Computed values

According to the study of a defect (r2SCAN+rVV10, against HSE06's band edges), Ga on Sb's site in zinc-blende GaSb in F-43m has a defect formation energy for a midgap Fermi level, minimized over the allowed atomic chemical potentials of 0.55 eV.

At the the study of a defect (r2SCAN+rVV10, against HSE06's band edges) level, a Cl interstitial (Cl_i) in monoclinic Hg2ZnSe3 in Cc shows a defect formation energy for a midgap Fermi level, minimized over the allowed atomic chemical potentials of 1.24 eV and a formation energy of the interstitial with the Fermi level at midgap, referenced to the pure element of -0.07 eV.

At the the study of a defect (r2SCAN+rVV10, against HSE06's band edges) level, a Ga interstitial (Ga_i) in stannite Cu2ZnSiTe4 shows a defect formation energy for a midgap Fermi level, minimized over the allowed atomic chemical potentials of 2.40 eV and a formation energy of the interstitial with the Fermi level at midgap, referenced to the pure element of 1.51 eV.

According to the study of a defect (r2SCAN, against HSE06's band edges), Ga substituting for Si (GaSi) in monoclinic Cu2ZnSiTe3S in Cm has a defect formation energy for a midgap Fermi level, minimized over the allowed atomic chemical potentials of -0.04 eV and a defect formation energy at mid-gap on the lowest-energy site under the most favorable growth conditions of -0.04 eV.

At the the study of a defect (r2SCAN+rVV10, against HSE06's band edges) level, interstitial Be in Cd8Te7Se in F-43m shows a defect formation energy for a midgap Fermi level, minimized over the allowed atomic chemical potentials of 1.76 eV and a formation energy of the interstitial with the Fermi level at midgap, referenced to the pure element of 1.33 eV.

According to the study of a defect (r2SCAN+rVV10, against HSE06's band edges), a H interstitial (H_i) in monoclinic Ag2HgGeTe2S2 in C2 has a defect formation energy for a midgap Fermi level, minimized over the allowed atomic chemical potentials of 1.04 eV.

At the the study of a defect (r2SCAN, against HSE06's band edges) level, a S interstitial (S_i) in tetragonal AgHg2GaS4 in I-42m shows a defect formation energy for a midgap Fermi level, minimized over the allowed atomic chemical potentials of 1.35 eV and a formation energy of the interstitial with the Fermi level at midgap, referenced to the pure element of 1.35 eV.

According to the study of a defect (r2SCAN, against HSE06's band edges), Co on B's site in BN in F-43m has a defect formation energy for a midgap Fermi level, minimized over the allowed atomic chemical potentials of 5.51 eV.

According to the study of a defect (r2SCAN, against HSE06's band edges), a N interstitial (N_i) in monoclinic ordered Cu2Hg0.6Zn0.4SnS4 in C2 has a defect formation energy for a midgap Fermi level, minimized over the allowed atomic chemical potentials of 3.50 eV and a formation energy of the interstitial with the Fermi level at midgap, referenced to the pure element of 2.47 eV.

According to the study of a defect (r2SCAN, against HSE06's band edges), an Ag interstitial (Ag_i) in trigonal Ca3Al3SbSi2O14 in P321 has a defect formation energy for a midgap Fermi level, minimized over the allowed atomic chemical potentials of 3.14 eV and a formation energy of the interstitial with the Fermi level at midgap, referenced to the pure element of 3.14 eV.

At the the study of a defect (r2SCAN, against HSE06's band edges) level, N on O's site in cubic SrTiO3 in Pm-3m shows a defect formation energy for a midgap Fermi level, minimized over the allowed atomic chemical potentials of 1.84 eV.

According to the study of a defect (r2SCAN, against HSE06's band edges), a Ni interstitial (Ni_i) in cubic Mg2Si in Fm-3m has a defect formation energy for a midgap Fermi level, minimized over the allowed atomic chemical potentials of 1.96 eV and a formation energy of the interstitial with the Fermi level at midgap, referenced to the pure element of 1.20 eV.